Computed values

NiSi2, (111) film, about 9 Å thick, with Cu for the outermost Si / PBEsol (remark: doubtful) / vertical distance between the top and bottom atoms: 7.298 Å
H<sub>4</sub>SnN<sub>2</sub>F<sub>2</sub> (No. 12), ultrathin sheet, 2-layer-thick film / r2SCAN+D3(BJ) / vertical distance between the top and bottom atoms: 8.993 Å / average interlayer spacing: 4.843 Å
Sc<sub>4</sub>COCl<sub>4</sub>, neutral carbon on the chlorine site (site 1 of 2) in a sheet, 20-atom supercell / PBEsol / vertical distance between the top and bottom atoms: 5.798 Å / average outward breathing displacement of the defect's nearest neighbours: -0.122 Å / max. displacement of host atoms: 0.169 Å
Sb4Se3Te3, Bi substituting for Te (site 2 of 3) in a sheet, 8.33% Bi / PBE / vertical distance between the top and bottom atoms: 7.394 Å / mean distance between the dopant and its 3 nearest neighbours: 3.018 Å / relative change in area per atom: 0.114 %
GaS, neutral sulfur on the gallium site in a sheet, 36-atom supercell / PBE / vertical distance between the top and bottom atoms: 5.289 Å / average outward breathing displacement of the defect's nearest neighbours: 0.161 Å / max. displacement of host atoms: 0.580 Å
BiSb<sub>3</sub>Se<sub>3</sub>Te<sub>3</sub>, neutral selenium on the antimony site (next to 3 Se) in a sheet, 20-atom supercell / PBEsol / vertical distance between the top and bottom atoms: 7.527 Å / average outward breathing displacement of the defect's nearest neighbours: 0.148 Å / max. displacement of host atoms: 0.803 Å
MnBi2Te4, Sn substituting for Bi in a sheet, 25% Sn / r2SCAN / vertical distance between the top and bottom atoms: 10.88 Å / mean distance between the dopant and its 6 nearest neighbours: 3.123 Å / relative change in area per atom: -1.696 %
ZrSeTe, zirconium-site yttrium in a sheet, 25% Y doping / PBEsol / vertical distance between the top and bottom atoms: 3.435 Å / mean distance between the dopant and its 6 nearest neighbours: 2.900 Å / relative change in area per atom: 2.624 %
WSe<sub>2</sub>, neutral tungsten vacancy in a sheet, 36-atom supercell / PBE / vertical distance between the top and bottom atoms: 3.386 Å / average outward breathing displacement of the defect's nearest neighbours: 0.008 Å / max. displacement of host atoms: 0.067 Å
WMoS<sub>4</sub>, tungsten-site gallium in a sheet, 16.7% Ga doping / PBEsol / vertical distance between the top and bottom atoms: 3.138 Å / mean distance between the dopant and its 6 nearest neighbours: 2.465 Å / relative change in area per atom: 1.845 %
H<sub>4</sub>CdZnO<sub>4</sub> (No. 10), ultrathin sheet, 2-layer-thick film / r2SCAN+D3(BJ) / vertical distance between the top and bottom atoms: 8.714 Å / average interlayer spacing: 4.577 Å
BiSbSeTe<sub>2</sub>, neutral tellurium vacancy (next to 2 Bi and 1 Sb) in a sheet, 20-atom supercell / PBE / vertical distance between the top and bottom atoms: 7.180 Å / average outward breathing displacement of the defect's nearest neighbours: -0.126 Å / max. displacement of host atoms: 0.344 Å
ScHO<sub>2</sub> (No. 36), ultrathin sheet, 2-layer-thick film / r2SCAN+D3(BJ) / vertical distance between the top and bottom atoms: 12.66 Å / average interlayer spacing: 6.466 Å
Sb<sub>2</sub>Se<sub>2</sub>Te, neutral selenium vacancy (3-fold site) in a sheet, in-plane strain ε<sub>xx</sub> = ε<sub>yy</sub> = -1.5%, 35 atoms per cell / PBE / vertical distance between the top and bottom atoms: 7.080 Å / average outward breathing displacement of the defect's nearest neighbours: -0.098 Å / max. displacement of host atoms: 0.129 Å
SnGeSb<sub>4</sub>Se<sub>8</sub>, antimony-site silicon (site 3 of 4) in a sheet, 12.5% Si doping / PBEsol / vertical distance between the top and bottom atoms: 10.49 Å / mean distance between the dopant and its 6 nearest neighbours: 2.704 Å / relative change in area per atom: -2.427 %
SnBiSbTe<sub>4</sub>, neutral tin on the bismuth site in a sheet, 28-atom supercell / PBE / vertical distance between the top and bottom atoms: 11.19 Å / average outward breathing displacement of the defect's nearest neighbours: -0.039 Å / max. displacement of host atoms: 0.090 Å
VTeSe, vanadium-site tantalum in a sheet, 14.3% Ta doping / LDA / vertical distance between the top and bottom atoms: 3.365 Å / mean distance between the dopant and its 6 nearest neighbours: 2.646 Å / relative change in area per atom: 1.359 %
Sb<sub>2</sub>SeTe<sub>2</sub>, neutral tellurium on the selenium site in a sheet, 35-atom supercell / PBEsol / vertical distance between the top and bottom atoms: 7.509 Å / average outward breathing displacement of the defect's nearest neighbours: 0.034 Å / max. displacement of host atoms: 0.051 Å
Bi<sub>2</sub>Se<sub>2</sub>Te, neutral selenium on the tellurium site in a sheet, 35-atom supercell / PBE / vertical distance between the top and bottom atoms: 7.305 Å / average outward breathing displacement of the defect's nearest neighbours: -0.089 Å / max. displacement of host atoms: 0.092 Å
LaTe<sub>3</sub>, tellurium-site selenium (4-fold site) in a sheet, 1 out of 24 / PBEsol / vertical distance between the top and bottom atoms: 7.530 Å / mean distance between the dopant and its 4 nearest neighbours: 2.989 Å
MoReS<sub>4</sub>, neutral rhenium vacancy in a sheet, 36-atom supercell / LDA / vertical distance between the top and bottom atoms: 3.136 Å / average outward breathing displacement of the defect's nearest neighbours: -0.003 Å / max. displacement of host atoms: 0.187 Å
HfSeTe, neutral selenium vacancy in a sheet, 36-atom supercell / PBEsol / vertical distance between the top and bottom atoms: 3.571 Å / average outward breathing displacement of the defect's nearest neighbours: 0.434 Å / max. displacement of host atoms: 0.434 Å
Ge2SSe, neutral Se vacancy in a sheet, 32-atom cell / PBEsol / vertical distance between the top and bottom atoms: 2.538 Å / average outward breathing displacement of the defect's nearest neighbours: -0.410 Å / max. displacement of host atoms: 0.613 Å
WSeTe, Nb substituting for W in a sheet, 8.33% Nb / PBE / vertical distance between the top and bottom atoms: 3.533 Å / mean distance between the dopant and its 6 nearest neighbours: 2.687 Å / relative change in area per atom: 0.560 %
Al8Te4SeS3, neutral Al vacancy (site 3 of 4) in a sheet, 32-atom cell / r2SCAN / vertical distance between the top and bottom atoms: 5.584 Å / average outward breathing displacement of the defect's nearest neighbours: -0.235 Å / max. displacement of host atoms: 1.613 Å
Bi<sub>2</sub>Sb<sub>2</sub>Se<sub>3</sub>Te<sub>3</sub>, neutral tellurium vacancy (next to 3 Sb) in a sheet, 20-atom supercell / PBE / vertical distance between the top and bottom atoms: 7.639 Å / average outward breathing displacement of the defect's nearest neighbours: -0.063 Å / max. displacement of host atoms: 0.239 Å
CdSn<sub>3</sub>O<sub>4</sub>, tin-site aluminum (site 1 of 2) in a sheet, 16.7% Al doping / PBEsol / vertical distance between the top and bottom atoms: 2.821 Å / mean distance between the dopant and its 4 nearest neighbours: 1.793 Å / relative change in area per atom: -10.51 %
CdI2, Al substituting for Cd in a sheet, under +2.25% of biaxial strain in its plane, 14.3% Al / PBEsol / vertical distance between the top and bottom atoms: 3.345 Å / mean distance between the dopant and its 6 nearest neighbours: 2.962 Å / relative change in area per atom: 0.000 %
InS, sulfur-site antimony in a sheet, 5.56% Sb doping / PBE / vertical distance between the top and bottom atoms: 5.609 Å / mean distance between the dopant and its 3 nearest neighbours: 2.772 Å / relative change in area per atom: 2.457 %
TiSSe, sulfur-site arsenic in a sheet, 8.33% As doping / PBE / vertical distance between the top and bottom atoms: 3.181 Å / mean distance between the dopant and its 3 nearest neighbours: 2.517 Å / relative change in area per atom: -0.109 %
Bi4SeTe5, neutral Te vacancy (site 2 of 3) in a sheet, 20-atom cell / PBEsol / vertical distance between the top and bottom atoms: 7.450 Å / average outward breathing displacement of the defect's nearest neighbours: -0.077 Å / max. displacement of host atoms: 0.155 Å
TaMoS4, Fe substituting for Mo in a sheet, 16.7% Fe / PBEsol (remark: doubtful) / vertical distance between the top and bottom atoms: 3.132 Å / mean distance between the dopant and its 6 nearest neighbours: 2.293 Å / relative change in area per atom: -0.938 %